Calculated properties

Calculations on a (11-20)-oriented surface of hexagonal tungsten molybdenum carbide (W3MoC4) (P-6m2) (4.3 Å slab) with HSE06 hybrid DFT yield a work function of 4.5 eV.
Calculations on the (001) surface of Co3PtNi2 (I41/amd) (21.0 Å film) with DFT (PBEsol) yield a work function of 4.8 eV.
With DFT-LDA, we obtain for Bi incorporated on the Sn sublattice in a sheet of GeS2Se4Sn2 (25% Bi substitution) a work function of 6.1 eV.
Calculations on a (001)-oriented surface of tetragonal intermetallic Ag8Sn (I4/mmm) (8.1 Å slab) with DFT (PBEsol) (remark: doubtful) yield a work function of 4.5 eV.
Calculations on a (101)-oriented surface of tetragonal intermetallic Zr5Ga3 (I4/mcm) (4.8 Å slab) with DFT (PBEsol) yield a work function of 3.7 eV.
Calculations on a (110)-oriented surface of tetragonal intermetallic Mg3Sc4Ru (P4/mmm) (9.1 Å slab) with DFT (PBEsol) yield a work function of 3.6 eV.
Calculations on a (100)-oriented surface of orthorhombic vanadium cobalt germanide (VCoGe) (Pnma) (11.9 Å slab) with DFT (PBEsol) yield a work function of 4.1 eV.
Calculations on the (101) surface of Y2Sb (P4/nmm) (11.7 Å film) with HSE06 hybrid DFT yield a work function of 2.8 eV.
With DFT (PBEsol), we obtain for a (010)-oriented surface of monoclinic As3B2In2Sb (Cm) (5.6 Å slab) a work function of 4.9 eV.
With HSE06 hybrid DFT, we obtain for the (11-20) surface of BaHfAu2Ga2 (P-6m2) (6.7 Å film) a work function of 3.3 eV.
Calculations on a slab cut parallel to the (010) plane of CN (around 11 angstroms thick, outermost carbon swapped out for germanium) with N12 yield a work function of 4.6 eV.
Calculations on a (100)-oriented surface of tetragonal intermetallic AuAg2In (I-4m2) (4.2 Å slab) with WC yield a work function of 4.3 eV.
With HSE06 hybrid DFT, we obtain for a (10-10)-oriented surface of hexagonal intermetallic Be2Ru (P63/mmc) (3.7 Å slab) a work function of 4.6 eV.
Calculations on a (010)-oriented surface of monoclinic intermetallic Ba2AgIn2 (C2/m) (5.2 Å slab) with r2SCAN meta-GGA yield a work function of 2.4 eV.
With HSE06 hybrid DFT, we obtain for a (11-20)-oriented surface of rhombohedral tantalum niobium tungsten carbide (Ta2NbWC3) (R3m) (6.2 Å slab) a work function of 3.9 eV.
With r2SCAN meta-GGA, we obtain for a (110)-oriented surface of tetragonal intermetallic Co2PtNiAl2 (P4mm) (5.9 Å slab) a work function of 5.0 eV.